Calculated properties

We ran harmonic transition-state theory on optB88-vdW//rev-vdW-DF2 on CHCO(ads) → CHC(ads) + O(ads) on Rh(111) at an O precoverage of 6.0 nm⁻² (supercell area of 1.01 nm²) (remark: the same calculation in rev-vdW-DF2 missed its lab check on clean surfaces' barriers; the barrier may be too high, as the path starts above the reactants' lowest state; the layer rearranges into a higher form than its reference, and a lower one may exist) and found that its log₁₀ of the forward rate constant kf (s⁻¹) at 200 °C is -14.4, its log₁₀ of the forward rate constant kf (s⁻¹) at 300 °C is -9.7, its log₁₀ of the forward rate constant kf (s⁻¹) at 400 °C is -6.4 and its log10 kb (s⁻¹ per site, unit coverages) at 300 °C is 0.6.